Task: estimate the rev-vdW-DF2 result for the splitting of CHNH2* into NH2* and CH* on the CoSi2(111) surface with silicon as the outermost layer (remark: this method missed its lab check).
Answer: forward activation barrier from the adsorbed reactant 0.87 eV

Q: What does ωB97M(2) with measured sublimation enthalpies give for the reaction MoCl4(g) + N2H4(g) → Mo(s) + N2(g) + 4 HCl(g) (remark: the same calculation in ωB97M-V missed its lab check)?
A: The ΔH(298 K) of reaction is -1.29 eV.

Task: estimate the PBEsol ΔSCF on r²SCAN+rVV10 geometries result for a Cl atom (bonded to Ta; Cl-Ta 2.31 Å; one of 4 alike) of intact adsorbed TaCl5 on SiO2 (amorphous, Si-CH3 coverage 4.1 nm⁻²) (θ = 0.69 nm⁻²) (remark: its lab check passed, but had no case like this; one small patch, and a learned potential made the glass).
Answer: Cl 2p3/2 binding energy (referenced to the vacuum level of the adsorbate-free surface, calibrated to one measured line) 204.11 eV

Task: estimate the r²SCAN+rVV10 result for the reaction Si-N + H2O → Si-OH + H-N of one molecule with one Si-N bond in H-containing amorphous SiOCN (11 at.% H, simulated as Si40O40N18C10H14) (at one 1.72 Å bond picked as typical, with the attacked Si bonded to 2 O and 2 N, and the leaving N to 3 Si at angles of 122° and 127° to the bond, with the molecule beside it, before it reacts) (remark: the glass is a bond-switching model).
Answer: Si···N separation of the attacked centre and the leaving atom 1.73 Å, distance between the attacked Si and the O of the molecule 3.01 Å, distance between the O of the molecule and the transferred H 0.97 Å and interatomic distance between the departing N and the migrating H 3.45 Å